## bond cleavage in CH₃CH₂I* yielding C₂H₅* and I* on the (111) facet of Ir after preadsorption of 1.9 C5H4Et per nm², lateral cell area: 1.61 nm²
r²SCAN+rVV10//rev-vdW-DF2 results
remark: the same calculation in rev-vdW-DF2 missed its lab check on clean surfaces' barriers; any barrier to entering the layer is left out; further bonds break past the saddle
energy of the transition state relative to the gas-phase reactant: -0.76 eV

## the reaction CH3CH(CH3)OH* → CH3CH(CH2)OH* + H* on Ru(0001) precovered with 5.9 CH3 per nm², 1.02 nm² cell
r²SCAN+rVV10//rev-vdW-DF2 results
remark: the same calculation in rev-vdW-DF2 missed its lab check on clean surfaces' barriers; any barrier to entering the layer is left out
energy of the transition state relative to the gas-phase reactant: 0.20 eV